Calculated properties

| compound | case | theory | remark | result |
|---|---|---|---|---|
| methyl-functionalized amorphous SiO2 (model of SiOCH) with 2.8 Si-CH3/nm² and 1.4 OH/nm² | bis(ethylcyclopentadienyl)ruthenium adsorbed on a full inhibitor layer of tris(dimethylamino)(methyl)silane (bound by SiMe(NMe2)3 + H* → SiC5H15N2* + C2H7N; 0.7 per nm²), 1.45 nm² supercell, gas pressure 10 Pa | transition-state theory on rev-vdW-DF2//r2SCAN+rVV10 | not checked against measurements; one patch of a glass that a learned potential made; the slab may have a lower form; with estimated vibrations | log10 θ_mol,eq (fractional, non-reactive) at 250 °C -9.1 |
| bare W(110) surface | ZrCl4 adsorbed, 1.13 nm² supercell, gas pressure 10 Pa | transition-state theory on optB88-vdW//r2SCAN+rVV10 | not checked against measurements; the adsorbed molecule has a nearly broken bond | log10 θ_mol,eq (fractional, non-reactive) at 250 °C 0.0 |
| amorphous Si3N4 with surface densities of 4.3 NH2 and 4.3 NH per nm² | RuO4 adsorbed on a full inhibitor layer of HCOOH (bound by HCOOH + NH2* → CHO2* + NH3; 4.3 per nm²), 1.16 nm² supercell, gas pressure 10 Pa | transition-state theory on r2SCAN+rVV10 | not checked against measurements; one patch of a glass that a learned potential made; the slab has a lower form; with estimated vibrations | log10 θ_mol,eq (fractional, non-reactive) at 250 °C -7.1 |
| bare Ru(0001) surface | TaCl5 adsorbed on a full inhibitor layer of aniline (bound by aniline → C6H6N* + ½ H2; 1.9 per nm²), 1.57 nm² supercell, gas pressure 10 Pa | transition-state theory on optB88-vdW//r2SCAN+rVV10 | not checked against measurements; the inhibitors move aside, over an unknown barrier; with estimated vibrations | log10 θ_mol,eq (fractional, non-reactive) at 400 °C 0.0 |